DFT results

## Be2CdS2Se in Imm2
DFT (PBEsol) results
lowest zone-centre optic mode frequency (negative when imaginary): 82.42 cm-1
direction-averaged optical dielectric constant: 6.239
n_avg (long-wavelength limit, mean over directions): 2.498

## PbGe3Si in Imm2, -1.5% [010] uniaxial strain
DFT (PBEsol) results
lowest zone-centre optic mode frequency (negative when imaginary): 28.58 cm-1

## hexagonal WSi2, under uniaxial strain of +1.6% in the [11-20] direction, other dimensions fixed
DFT (PBEsol) results
lowest zone-centre optic mode frequency (negative when imaginary): 150.1 cm-1

## tetragonal CuSrO2, shear strain of +2.25% between the [110] and [001] directions
DFT (r2SCAN) results
lowest zone-centre optic mode frequency (negative when imaginary): 151.7 cm-1

## Cu2SnTe3 in Imm2, at 1.5 GPa
DFT (r2SCAN) results
lowest zone-centre optic mode frequency (negative when imaginary): 45.83 cm-1

## Ca2SrBaO2Te2 in P3m1
MACE-MPA-0 (machine-learned potential) results
lowest zone-centre optic mode frequency (negative when imaginary): 46.84 cm-1

## Ti2CN4 in P-3m1
MACE-MPA-0 (machine-learned potential) results
lowest zone-centre optic mode frequency (negative when imaginary): 106.0 cm-1

## scheelite-type MoSrO4
LDA+U results
lowest zone-centre optic mode frequency (negative when imaginary): 86.58 cm-1
direction-averaged optical dielectric constant: 3.892
n_avg (long-wavelength limit, mean over directions): 1.973
extraordinary minus ordinary refractive index: 0.013
observed: refractive index = 1.94 (scheelite, single crystal)

## HgMg3Se2Te2 in P3m1, lattice fixed to that of Cd3HgSe2Te2
DFT (r2SCAN) results
lowest zone-centre optic mode frequency (negative when imaginary): 25.62 cm-1

## WVNbTi in F-43m, ε_biax = -0.75% in the (001) plane
DFT (PBEsol) results
lowest zone-centre optic mode frequency (negative when imaginary): 163.7 cm-1

## HgCs2I in Cmcm, lattice fixed to that of Cs2HgBr
DFT (r2SCAN) results
lowest zone-centre optic mode frequency (negative when imaginary): 11.21 cm-1

## Cu4Hg in I4/m
HISS results
lowest zone-centre optic mode frequency (negative when imaginary): 101.1 cm-1

## Sc2ZnAl in P4/mmm, +2% biaxial strain in the (110) plane
PET-OMAD-S (machine-learned potential) results
lowest zone-centre optic mode frequency (negative when imaginary): 150.6 cm-1

## Na2FrAsS4 in I-42m
DFT (r2SCAN) results
lowest zone-centre optic mode frequency (negative when imaginary): 41.84 cm-1
direction-averaged optical dielectric constant: 3.566
n_avg (long-wavelength limit, mean over directions): 1.888
extraordinary minus ordinary refractive index: 0.020

## GaAlSrGe2 in I-4m2
DFT (r2SCAN) results
remark: doubtful: it relaxed to a cell whose proportions differ from the given one's by over 8%
lowest zone-centre optic mode frequency (negative when imaginary): 71.73 cm-1

## MgYSn2 in P4/mmm, +2.25% shear strain between [001] and [110]
PET-OMat-S (machine-learned potential) results
lowest zone-centre optic mode frequency (negative when imaginary): 80.95 cm-1

## RuY2Si in Amm2
PET-OMAD-S (machine-learned potential) results
lowest zone-centre optic mode frequency (negative when imaginary): 108.7 cm-1

## In2Al3P5 in I-4m2
PBE0 results
lowest zone-centre optic mode frequency (negative when imaginary): 63.21 cm-1

## scheelite-type VYO4 in I41/a, +1% [001] uniaxial strain
DFT (r2SCAN) results
lowest zone-centre optic mode frequency (negative when imaginary): 149.8 cm-1
direction-averaged optical dielectric constant: 4.579
n_avg (long-wavelength limit, mean over directions): 2.140
extraordinary minus ordinary refractive index: -0.093
observed: unstrained VYO4 (I41/amd): size of the birefringence = 0.2268 (single crystal, at 589 nm, positive uniaxial); unstrained VYO4 (tetragonal, I41/amd): refractive index = 2.1 (single crystal, average index)

## Be3ZnSe4 in P-43m, at 7.5 GPa
GFN1-xTB (tight binding) results
lowest zone-centre optic mode frequency (negative when imaginary): 111.2 cm-1

## HgAg2Br2I2 in P1
DFT (r2SCAN) results
lowest zone-centre optic mode frequency (negative when imaginary): 20.98 cm-1

## IrRbAgKH6 in F-43m
PET-OMat-S+D3(BJ) (machine-learned potential) results
lowest zone-centre optic mode frequency (negative when imaginary): -455.7 cm-1

## Sc3Li2Zn in P4/mmm
hybrid DFT (HSE06) results
lowest zone-centre optic mode frequency (negative when imaginary): 79.78 cm-1

## Heusler AlCo2Ti in Fm-3m
DFT (r2SCAN) results
lowest zone-centre optic mode frequency (negative when imaginary): 237.1 cm-1